DFT results

compound  space group  case  functional  result
GeIn2S4  I-4m2  -  r2SCAN meta-GGA  density of states within about 0.2 eV of the Fermi energy 0.122 states/eV per atom
Sc₃Sn₂N₄  R-3m, no. 166  -  HSE06 hybrid DFT  density of states within about 0.2 eV of the Fermi energy 0.248 states/eV per atom
NbMo₅  Cmmm, no. 65  -  HSEsol+SOC  density of states within about 0.2 eV of the Fermi energy 0.425 states/eV per atom
Ti₃V₂N₄  C2/m, no. 12  at 16 GPa  DFT (PBEsol)  density of states within about 0.2 eV of the Fermi energy 0.262 states/eV per atom
Ru₃Pt  Imm2, no. 44  on the lattice of Ru3Ni  HSE06 hybrid DFT  density of states within about 0.2 eV of the Fermi energy 0.707 states/eV per atom; average band velocity magnitude at EF 5.468 10⁵ m/s
Ti5Cr  Cmmm  -  WC  density of states within about 0.2 eV of the Fermi energy 1.274 states/eV per atom
YIn₄  P2₁/m, no. 11  -  r2SCAN meta-GGA  density of states within about 0.2 eV of the Fermi energy 0.388 states/eV per atom
Au₄Ni  I4/mmm, no. 139  -  HSE06 hybrid DFT  density of states within about 0.2 eV of the Fermi energy 0.295 states/eV per atom